Calculations on a (101̄0)-oriented surface of ScZr₃Ru₄ in R3̄m, rhombohedral (3.9 Å thick layer) with MACE-MPA-0 (machine-learned potential) yield a γ_surf of 2.16 J m⁻².